| crystal | system | theory | remark | result |
|---|---|---|---|---|
| NH on Ni-terminated delta-Ni₂Si(100), cell setting b < a < c | 1.05 nm² cell | optB88-vdW//rev-vdW-DF2 | not checked against measurements; the surface itself rearranges | integral formation energy per adsorbate at 11.5 nm⁻², NH₃(g)/H₂(g) references 0.34 eV; integral formation energy per adsorbate at 13.4 nm⁻², NH₃(g)/H₂(g) references 0.47 eV |
| atomic Cl adsorbate/Co(0001) system | - | rev-vdW-DF2 | this method missed its lab check | chemisorption or physisorption energy (negative if bound) -3.79 eV; formation energy (reference species: HCl(g), H₂(g)) -1.51 eV |
| gas-phase dissociative electron attachment e⁻ + InBr3(PMe3) → InBr2(PMe3) + Br⁻ | - | B2GP-PLYP-D3(BJ)//ωB97X-D3(BJ) | not checked against measurements | minimum energy thermochemically required for the reaction at 0 K 0.31 eV |
| polar orthorhombic (Pca21) HfO2 with Mo on 12.5% of the cation sites and compensating vacancies on 6.25% of the cation sites | stress-free, one quasi-random Hf26Mo4O64 cell | LDA | not checked against measurements | cell length a 5.189 Å; b-axis lattice parameter 4.956 Å; c-axis lattice parameter 5.001 Å |